DFT results

TiN(001)/amorphous HfO₂/TiN(001), O atom (bonded to 2 Hf at 2.03 to 2.17 Å and 1 Ti at 2.15 Å; bonded to the added Ti; 4.3 Å into the amorphous HfO2 from the electrode's outer plane) at Ti on Hf's site (2.1 Å into the amorphous HfO2 from the electrode's outer plane) in a stack
functional: r²SCAN ΔSCF
remark: atoms' shifts narrowly missed their lab check; one small model of the interface; the stack has a lower, rebuilt form
O 1s binding energy shift with respect to the same atom without the defect: -0.54 eV

Mg3CdTe4 [P-43m], Re on Cd's site, an ordered alloy, in the growth that favours it most, with chemical potentials relative to the elements of 0 eV for Re and -0.78 eV for Cd
functional: r²SCAN+rVV10 with HSE06 band edges
remark: not checked against measurements
defect formation energy at the valence band maximum (q = +2): 2.21 eV
defect formation energy at the valence band maximum (q = +1): 2.79 eV
defect formation energy at the valence band maximum (q = -1): 6.72 eV
defect formation energy at the valence band maximum (q = -2): 10.38 eV

amorphous SiO₂ with an orthorhombic HfO₂(100) overlayer, O atom (bonded to 1 Si at 1.60 Å and 1 Hf at 2.06 Å with an angle of 103°; 2.6 Å from the defect's centre; 0.9 Å into the amorphous SiO2 from the interface) at interstitial H (charge -1; 1.1 Å into the orthorhombic HfO2 from the interface) in a stack
functional: PBEsol ΔSCF on HSE06 geometries
remark: atoms' shifts narrowly missed their lab check; one small model of the interface; includes this model's interface dipole
O 1s XPS shift relative to the mean line of pristine orthorhombic HfO₂: -0.64 eV
initial-state term of the O 1s binding-energy shift relative to the average line in the orthorhombic HfO₂ without the defect: -1.25 eV
screening part of the O 1s XPS chemical shift, measured from the mean line position within the orthorhombic HfO₂ with the defect absent: 0.61 eV

HfO₂ (amorphous) on WSe₂ (monolayer), Se atom (bonded to 3 W at 2.52 to 2.53 Å; 3.0 Å from the defect's centre; 1.5 Å into the monolayer WSe2 from the interface) at an O dangling bond (backed by one Hf) (charge -1; 1.0 Å into the amorphous HfO2 from the interface) in a stack
functional: HSE06 ΔSCF on HSE06+D3(BJ) geometries
remark: atoms' shifts narrowly missed their lab check; one small model of the interface
Se 3d binding energy shift with respect to the same atom without the defect: -0.17 eV